DFT results

Compound	Symmetry	Theory	Remark	Result
Al5 Ni1 Ti1	P4/mmm	r²SCAN	-	E_f -0.45 eV per atom
Be1 N2 W1 (10-13) surface	P6_3mc	r2SCAN+rVV10	may be polar	surface formation energy 3.27 J/m^2
Ga24 La4 Pt9 (001) surface	C2/m	r²SCAN	-	surface formation energy 1.14 J/m^2
Ag3 Se4 V1	P-43m	HSE06	-	calculated smallest direct gap 1.76 eV; calculated band gap with SOC 1.54 eV
ordered Zr0.25Ti0.75O2	P2/c	r²SCAN	-	E_f -3.43 eV per atom
Bi1 O3 Rh1	Cmcm	HSE06	-	net magnetic moment μ 0.00 μB/atom
Al6 Ge1 Zr3 (010) surface	Cmmm	r²SCAN	-	surface formation energy 1.23 J/m^2
As1 Sb1 Sr3	Pnma	r2SCAN+rVV10	-	net magnetic moment μ 0.00 μB/atom
Mg2 O12 Sr4 Te1 W1 (10-2) surface	P-1	r2SCAN+rVV10	-	surface formation energy 1.55 J/m^2
Al1 Ca1 Ge1 N3 (010) surface	Cc	band alignment in G0W0 (on r2SCAN's bands)	-	G0W0 ionization potential of the most stable surface 6.38 eV; electron affinity χ of the lowest-energy surface from G_0W_0 1.28 eV
ordered In2Se1.75S1.25	Imm2	r2SCAN+rVV10	-	V/N 26.3 Å³/atom
calcium pyroarsenate	P4_12_12	r²SCAN	-	hole polaron level depth (ε_pol − E_VBM) 2.26 eV; E_ST(h⁺) 0.89 eV; O-centered hole polaron level depth 2.26 eV